DFT results

We ran Stillinger-Weber (force field) on monoclinic Cd<sub>3</sub>Hg<sub>2</sub>Se<sub>2</sub>Te<sub>3</sub> [No. 8] (under biaxial strain of -0.8% in the (001) plane) and found that its energy relative to the unstrained cell is 1.071 meV/atom and its mean in-plane stress, positive in tension is -0.689 GPa.
When CaWMnP2 [I-4m2] (+1% uniaxial strain along [100]) is calculated with PET-OMat-S (machine-learned potential), the energy relative to the unstrained cell is 0.304 meV/atom and the uniaxial stress, positive in tension is 0.465 GPa.
We ran rev-vdW-DF2 on CdI2-type SiS2 [P-3m1] (+4.5% shear strain between [0001] and [11-20]) and found that its energy relative to the unstrained cell is 1.258 meV/atom and its shear stress is 0.487 GPa.
When PdCoNiAuIn6 [Pm] (-3% biaxial strain in the (001) plane) is calculated with PBEsol (remark: doubtful), the energy relative to the unstrained cell is 19.31 meV/atom.